Computed values

PBEsol (partly with r2SCAN force constants) + T-matrix and Boltzmann transport gives a substitutional scandium impurity at the magnesium site in periclase (magnesia) (q = +1, n_def = 1 × 10²⁰ cm⁻³, no scattering by free carriers) (remark: the same calculation in r2SCAN missed its lab check on dopants that give free carriers) a κ_L (300 K, defect mass perturbation only) of 49.3 W/m·K.
PBEsol (partly with r2SCAN force constants) + T-matrix and Boltzmann transport gives N on C's site in 3C-SiC [F-43m] (charge +1, no free-carrier scattering) (remark: the same calculation in r2SCAN missed its lab check on dopants that give free carriers; the defect's scattering is probably a little low; the change in the bonds probably reaches beyond the atoms calculated) a k_L (300 K, defect conc. 1e17 cm⁻³) of 483 W/m·K, a 300 K lattice thermal conductivity at a defect density of 1E18 cm-3 of 483 W/m·K, a lattice thermal conductivity at 300 K for a defect concentration of 1 × 10¹⁹ cm⁻³ of 481 W/m·K, a lattice thermal conductivity at 300 K for a defect concentration of 1 × 10²⁰ cm⁻³ of 465 W/m·K and a phononic thermal conductivity at 300 K with 1 × 10²¹ defects per cubic centimetre of 377 W/m·K.
HSE06 (partly with r2SCAN force constants) + T-matrix and Boltzmann transport predicts that a substitutional chlorine impurity at the nitrogen site in 2H-aluminum nitride (direction-averaged, q = +2, n_def = 1e20 cm⁻³, carrier-phonon scattering not included) (remark: the same calculation in r2SCAN missed its lab check on dopants that give free carriers; the defect's scattering is probably a little low) has a lattice thermal conductivity at 300 K with defect scattering from force-constant changes only of 192 W/m·K.
r2SCAN + Boltzmann transport (3- and 4-phonon scattering) predicts that α-aluminium oxide (spherical average) (remark: not checked against measurements) has a κ_ph at 300 K for monoisotopic material of 39.6 W/m·K.
HSE06 (partly with r2SCAN force constants) + T-matrix and Boltzmann transport predicts that Hf on In's site in ZnInGaO4 [R3m] (ordered model, charge +1, no free-carrier scattering, 1e20 defects/cm³, averaged over directions) (remark: the same calculation in r2SCAN missed its lab check on dopants that give free carriers; the defect's scattering is probably a little low; the real, disordered material conducts heat much less well) has a lattice thermal conductivity at 300 K with defect scattering from force-constant changes only of 24.1 W/m·K.